Calculated properties

When Ti at the Nb position in Ag3NbSe2S2 [Cmm2] is calculated with r²SCAN+rVV10 with HSE06 band edges, the unpaired electrons (charge 0) is 1 and the unpaired electrons (charge -1) is 0.00. When antisite Cd on the Te sublattice in Mg3CdTe4 [P-43m] is calculated with r²SCAN+rVV10 with HSE06 band edges, the unpaired electrons (charge +2) is 0.00, the unpaired electrons (charge +1) is 1, the unpaired electrons (charge 0) is 0.00 and the unpaired electrons (charge -1) is 1. When Zn at the Cu position in cuprite (Cu2O) is calculated with r²SCAN with HSE06 band edges (remark: further charges may be stable), the unpaired electrons (charge +1) is 0.00 and the unpaired electrons (charge 0) is 1. We ran r²SCAN with HSE06 band edges on interstitial B in Mg3(BO3)2 [Pnnm] (remark: further charges may be stable) and found that its unpaired electrons (charge +3) is 0.00, its unpaired electrons (charge 0) is 1, its unpaired electrons (charge -1) is 0.00, its unpaired electrons (charge -2) is 1 and its unpaired electrons (charge -3) is 0.00. We ran r²SCAN with HSE06 band edges on antisite P on the Ga sublattice in chalcopyrite InGaP2 [I-42d] and found that its unpaired electrons (charge +2) is 0.00, its unpaired electrons (charge +1) is 1, its unpaired electrons (charge 0) is 0.00 and its unpaired electrons (charge -1) is 1. When O at the F position in Ba4La3F17 [P1] (site 1a at 0.06 0.29 0.96) is calculated with r²SCAN with HSE06 band edges, the unpaired electrons (charge +1) is 0.00, the unpaired electrons (charge 0) is 1 and the unpaired electrons (charge -1) is 0.00. We ran r²SCAN with HSE06 band edges on Ta on C's site in 4H-SiC [P63mc] (site 2a at 0 0 0.19) and found that its unpaired electrons (charge +2) is 1, its unpaired electrons (charge +1) is 0.00 and its unpaired electrons (charge 0) is 1. When Cl at the O position in rutile TiO2 is calculated with r²SCAN with HSE06 band edges (remark: further charges may be stable), the unpaired electrons (charge +1) is 0.00 and the unpaired electrons (charge 0) is 1. We ran r²SCAN with HSE06 band edges on N at the O position in MgSiO3 [Pbca] (site 8c at 0.17 0.2 0.72) (remark: further charges may be stable) and found that its unpaired electrons (charge 0) is 1 and its unpaired electrons (charge -1) is 0.00. We ran r²SCAN with HSE06 band edges on the H interstitial in SnNb2O6 [C2/c] and found that its unpaired electrons (charge +1) is 0.00, its unpaired electrons (charge 0) is 1 and its unpaired electrons (charge -1) is 0.00. We ran r²SCAN with HSE06 band edges on N at the O position in Pb2B2O5 [P1] (site 1a at 0.3 0.27 0.84) and found that its unpaired electrons (charge +2) is 1, its unpaired electrons (charge +1) is 0.00, its unpaired electrons (charge 0) is 1 and its unpaired electrons (charge -1) is 0.00. We ran r²SCAN with HSE06 band edges on a native Ge interstitial in Li4GeO4 [Cmcm] and found that its unpaired electrons (charge +4) is 0.00, its unpaired electrons (charge +3) is 1, its unpaired electrons (charge +2) is 0.00, its unpaired electrons (charge 0) is 0.00, its unpaired electrons (charge -1) is 1 and its unpaired electrons (charge -2) is 0.00. We ran r²SCAN with HSE06 band edges on an Al monovacancy in Ag2AlBSe4 [I-4] (remark: further charges may be stable) and found that its unpaired electrons (charge +2) is 1, its unpaired electrons (charge +1) is 0.00, its unpaired electrons (charge -2) is 1 and its unpaired electrons (charge -3) is 0.00. We ran r²SCAN+rVV10 with HSE06 band edges on As at the Cr position in CrO3 [Ama2] and found that its unpaired electrons (charge +2) is 1, its unpaired electrons (charge +1) is 0.00, its unpaired electrons (charge 0) is 1 and its unpaired electrons (charge -1) is 0.00. We ran r²SCAN with HSE06 band edges on a native O interstitial in GeSiO4 [P3_121] and found that its unpaired electrons (charge +1) is 1, its unpaired electrons (charge 0) is 0.00, its unpaired electrons (charge -1) is 1 and its unpaired electrons (charge -2) is 0.00. When antisite Ca on the Sn sublattice in orthorhombic CaSnO3 is calculated with r²SCAN with HSE06 band edges (remark: further charges may be stable), the unpaired electrons (charge +2) is 0.00, the unpaired electrons (charge -1) is 1 and the unpaired electrons (charge -2) is 0.00. When Sr at a substitutional site in Ge is calculated with r²SCAN with HSE06 band edges (remark: further charges may be stable), the unpaired electrons (charge 0) is 0.00 and the unpaired electrons (charge -1) is 1. When an As monovacancy in BaCaMgAsP [Cmc2_1] is calculated with r²SCAN+rVV10 with HSE06 band edges (remark: further charges may be stable), the unpaired electrons (charge +2) is 1 and the unpaired electrons (charge +1) is 0.00. When a native O interstitial in high-temperature BaGeO3 is calculated with r²SCAN with HSE06 band edges, the unpaired electrons (charge +2) is 0.00, the unpaired electrons (charge +1) is 1, the unpaired electrons (charge 0) is 0.00, the unpaired electrons (charge -1) is 1 and the unpaired electrons (charge -2) is 0.00. When a Si monovacancy in La3CuSiSe7 [P6_3] is calculated with r²SCAN+rVV10 with HSE06 band edges (remark: further charges may be stable), the unpaired electrons (charge +1) is 1, the unpaired electrons (charge 0) is 0.00, the unpaired electrons (charge -2) is 0.00 and the unpaired electrons (charge -4) is 0.00. We ran r²SCAN with HSE06 band edges on Mg on Y's site in YOF [P21/c] and found that its unpaired electrons (charge 0) is 1 and its unpaired electrons (charge -1) is 0.00. When Mn at the Cu position in CuTiPSe5 [P-1] (site 2i at 0.45 0.73 0.86) is calculated with r²SCAN+rVV10 with HSE06 band edges (remark: further charges may be stable), the unpaired electrons (charge 0) is 4. We ran r²SCAN with HSE06 band edges on Cl on S's site in tetragonal SiS2 [I-42d] and found that its unpaired electrons (charge +1) is 0.00, its unpaired electrons (charge 0) is 1 and its unpaired electrons (charge -1) is 0.00. We ran r²SCAN with HSE06 band edges on an Ag monovacancy in La2Ag2O2TeSe [P4mm] (remark: further charges may be stable) and found that its unpaired electrons (charge 0) is 1 and its unpaired electrons (charge -1) is 0.00.